Calculated properties

In2TeSe [Cm, no. 8], two-dimensional (2D) nanosheet, 2 layers / PET-MAD-S 1.6+D3(BJ) (machine-learned potential) / cleavage energy E_cl 0.29 J m⁻²